First-principles data

compound  space group  method  result
orthorhombic strontium calcium ruthenium phosphide SrCaRu2P2  Imma  r2SCAN+SOC  density of states within about 0.4 eV of the Fermi energy 0.509 states/eV per atom
orthorhombic Si2SnGe  Fmm2  DFT (PBEsol)  density of states within about 0.4 eV of the Fermi energy 0.077 states/eV per atom; frequency of the highest optical mode at Γ in the computed cell 449.4 cm-1